Relaxed structures from a DFT study of Mn on Hf's site in free-standing monolayer 1T-HfS2

They can include metastable forms and reference structures, such as a clean host or a free molecule. Learned potentials proposed many of the starting structures, and made any amorphous part.

A slab (Hf35MnS72, charge +1, net moment 2 μB), relaxed in HSE06:
108
Lattice="21.8967 0 0 -10.9484 18.9631 0 0 0 19" pbc="T T F"
S 7.291 4.211 8.043
S 10.952 4.207 8.044
S 9.119 7.377 8.036
S 12.78 7.374 8.038
S 10.947 10.546 8.034
S 14.606 10.549 8.049
S 12.766 13.73 8.046
S 1.705 0.994 8.118
S 5.445 1.046 8.053
S 9.119 1.043 8.061
S 12.785 1.042 8.072
S 16.451 1.043 8.074
S 20.183 0.991 8.122
S -0.002 4.213 8.08
S 3.624 4.2 8.059
S 14.609 4.207 8.055
S 18.272 4.195 8.071
S -1.816 7.371 8.09
S 1.815 7.375 8.089
S 5.457 7.377 8.061
S 16.44 7.371 8.063
S -3.64 10.539 8.08
S 0.001 10.538 8.099
S 3.64 10.544 8.091
S 7.288 10.552 8.059
S -5.472 13.707 8.07
S -1.821 13.698 8.092
S 1.826 13.699 8.102
S 5.47 13.708 8.091
S 9.122 13.729 8.054
S -7.307 16.864 8.062
S -3.655 16.854 8.076
S 0.004 16.85 8.089
S 3.657 16.854 8.096
S 7.299 16.861 8.08
S 10.942 16.996 8.117
Mn 0 0.001 9.503
Hf 3.61 0.002 9.494
Hf 7.285 0.002 9.494
Hf 10.949 0.001 9.505
Hf 14.613 0.001 9.516
Hf 18.287 0 9.512
Hf -1.803 3.128 9.512
Hf 1.807 3.131 9.503
Hf 5.462 3.156 9.477
Hf 9.12 3.161 9.476
Hf 12.778 3.16 9.486
Hf 16.436 3.154 9.494
Hf -3.64 6.309 9.508
Hf 0.002 6.309 9.528
Hf 3.644 6.311 9.503
Hf 7.296 6.32 9.472
Hf 10.949 6.323 9.466
Hf 14.602 6.32 9.48
Hf -5.473 9.483 9.494
Hf -1.823 9.479 9.526
Hf 1.826 9.479 9.531
Hf 5.474 9.482 9.502
Hf 9.124 9.487 9.467
Hf 12.772 9.487 9.464
Hf -3.652 12.646 9.515
Hf 0.001 12.643 9.535
Hf 3.654 12.646 9.534
Hf -7.306 12.656 9.483
Hf 7.305 12.653 9.501
Hf 10.948 12.657 9.469
Hf -9.143 15.837 9.491
Hf -5.486 15.812 9.507
Hf -1.828 15.806 9.521
Hf 1.83 15.805 9.535
Hf 5.487 15.81 9.531
Hf 9.14 15.832 9.502
S 0.007 1.972 10.887
S 3.65 2.104 10.926
S 7.293 2.112 10.913
S 10.947 2.117 10.92
S 14.606 2.114 10.93
S 18.256 2.103 10.942
S 1.825 5.24 10.947
S 5.48 5.26 10.915
S 9.126 5.27 10.903
S 12.773 5.272 10.909
S 16.422 5.262 10.926
S -3.658 8.419 10.94
S 3.66 8.416 10.943
S 7.312 8.425 10.912
S 10.951 8.431 10.898
S 14.59 8.429 10.91
S -5.491 11.593 10.928
S 5.494 11.589 10.943
S 9.137 11.591 10.91
S 12.768 11.594 10.903
S -7.322 14.766 10.928
S -3.661 14.755 10.946
S 7.327 14.764 10.947
S 10.953 14.75 10.922
S -5.502 17.92 10.932
S -1.836 17.922 10.937
S 1.832 17.923 10.949
S -9.234 17.973 10.882
S 9.247 17.973 10.886
S -1.818 5.24 10.951
S 0 8.421 10.96
S -1.833 11.589 10.957
S 1.829 11.587 10.965
S -0.003 14.756 10.962
S 3.659 14.754 10.966
S 5.506 17.92 10.955
